DFT results

[PET-OMat-S (machine-learned potential)] TaWV2P4 (Fmm2): formation energy from the elements = -0.73 eV per atom
[PBEsol+D3(BJ)] Pb2Zn3CdO6 (lead zinc cadmium oxide) (C2, no. 5): formation energy from the elements = -1.19 eV per atom
[rev-vdW-DF2] W4Rh intermetallic (I4/mmm, no. 139): formation energy from the elements = 0.18 eV per atom
[DFT (LDA)] BaRbSbCl6 (P312, no. 149) (remark: doubtful: it relaxed to a cell whose proportions differ from the given one's by over 8%): formation energy from the elements = -1.91 eV per atom
[BLYP] Hf4NiCu intermetallic (P4/mmm, no. 123) (remark: doubtful: it includes the strain energy of another functional's geometry): formation energy from the elements = -0.25 eV per atom
[DFT-PBEsol] Al6Ge5 (aluminum germanide) (R-3c, no. 167): formation energy from the elements = 0.04 eV per atom
[vdW-DF2] CaZn7O8 (calcium zinc oxide) (P3m1, no. 156): formation energy from the elements = -1.99 eV per atom
[MS-B86bl] Y3GaSe2 (Immm) (remark: doubtful: it includes the strain energy of another functional's geometry): formation energy from the elements = -1.48 eV per atom
[MS0] Sr2IrZnC (strontium iridium zinc carbide) (P4/mmm, no. 123) (remark: doubtful: it includes the strain energy of another functional's geometry): formation energy from the elements = -0.09 eV per atom
[MS-B86bl] HfV5Sn2 intermetallic (P-4m2, no. 115) (remark: doubtful: it includes the strain energy of another functional's geometry): formation energy from the elements = -0.09 eV per atom
[DFT-PBEsol] CaPtP (P63/mmc): formation energy from the elements = -1.14 eV per atom
[PET-MAD-S 1.6+D3(BJ) (machine-learned potential)] Fr2Li3I5 (C2/m): formation energy from the elements = -1.71 eV per atom
[r²SCAN+D4] BiSb3P4Te4 (P1, no. 1) (remark: doubtful: it includes the strain energy of another functional's geometry): formation energy from the elements = 0.10 eV per atom
[DFT (LDA)] GeGaAsS (P3m1): formation energy from the elements = -0.36 eV per atom
[AM05] VTaGe2Si2 (C2/m, no. 12) (remark: doubtful: it includes the strain energy of another functional's geometry): formation energy from the elements = -0.37 eV per atom
[DFT-PBEsol] L12 VNi3 (Pm-3m): formation energy from the elements = -0.18 eV per atom